Computed values

Crystal; Symmetry; Case; Theory; Remark; Result
first reaction intermediate formed when the HF2⁻ ion cleaves the Si-N bond of Si(CH3)(NH2)2-NHSiH3 (a model cluster for SiCN) in aqueous solution; -; "3 further explicit waters, etchant at 1 mol/L, associative path; at this point: adduct"; ωB97M-V/SMD//B3LYP-D4; -; "Si-N Wiberg bond order (bond to the leaving group) 0.76; intrinsic atomic orbital charge on the central Si 1.71 e; intrinsic atomic orbital charge on the leaving N -1.18 e; Si-F Wiberg bond order (new bond) 0.45"
bare Ru(0001) versus amorphous HfO2 with 6.7 OH per nm²; -; "initial uptake of tetrakis(dimethylamido)hafnium after the inhibitor acetylacetone (enol) (100 Pa; a full layer wherever it stays), precursor at 10 Pa"; transition-state theory on r2SCAN+rVV10 (no better than guessing on published processes); "this method missed its lab check on sticking probabilities; first steps on ideal surfaces, not a film's selectivity; one patch of a glass that a learned potential made; the limits are for a further step that takes 1 s or no time; this approach missed its lab check on selectivity; uptake on HfO2 may be too low"; "lower limit of log10 of the uptake rate on Ru(0001) over that on HfO2 (150 °C) 6.2; lower limit of log10 of the uptake rate on Ru(0001) over that on HfO2 (250 °C) 5.0; lower limit of log10 of the uptake rate on Ru(0001) over that on HfO2 (350 °C) 4.2; upper limit of log10 of the uptake rate on Ru(0001) over that on HfO2 (150 °C) 13.0; upper limit of log10 of the uptake rate on Ru(0001) over that on HfO2 (250 °C) 13.2; upper limit of log10 of the uptake rate on Ru(0001) over that on HfO2 (350 °C) 13.0"
zinc-blende AlAs; F-43m, #216; substitutional bismuth on the aluminum site; HSE06; spin-orbit coupling matters here, and is left out; "transition level above valence band (+2/+1) 0.55 eV; transition level below conduction band (+2/+1) 1.54 eV; transition level above valence band (+1/0) 1.07 eV; transition level below conduction band (+1/0) 1.02 eV"
Si0.5Ge0.5(100)-p(2×2) (clean, buckled dimers); -; recoil ejection of Si from the surface, T = 0 K, cell area A = 1.22 nm², E_recoil = 6.391 eV, outward and ⊥ surface, Si bound to 3 substrate Ge atoms, height −0.88 Å relative to the topmost atom, single trajectory; r2SCAN molecular dynamics; -; "force pulling the Si back (at 8.21 fs) 2.31 eV/Å; force pulling the Si back (at 17.22 fs) 2.05 eV/Å; force pulling the Si back (at 25.4 fs) 1.36 eV/Å; force pulling the Si back (at 36.09 fs) 2.35 eV/Å; force pulling the Si back (at 49.08 fs) 1.96 eV/Å; force pulling the Si back (at 66.27 fs) 1.20 eV/Å"
gas-phase elimination of an atomic oxygen anion from OsOCl3⁻ to leave OsCl3; -; -; ωB97M-V//ωB97X-D3(BJ); not checked against measurements; dissociation energy at 0 K 6.90 eV
solid Ga2(C7H17N2)2Cl2H2 (C7H17N2 has SMILES CN(C)CC(C)(C)C[NH-]); -; molecular crystal, space group P21/c, 2 formula units per primitive cell; rev-vdW-DF2; -; "density 1.510 g/cm³; lattice constant along the unique axis 8.199 Å"
the gas-phase reaction AsH3 + HF → AsH2F + H2; -; -; PBE0-D3(BJ); "not checked against measurements; the barrier from the reactants' complex may be much higher"; "activation enthalpy at 298 K (one step, from separated reactants) 215.3 kJ/mol; activation entropy at 298 K and 1 bar (one step, from separated reactants) -116 J/(mol K)"
gas-phase reaction GeFCl3 → GeCl3 + F; -; -; CCSD(T)//PBE0-D3(BJ); -; bond dissociation enthalpy at 298 K 503.8 kJ/mol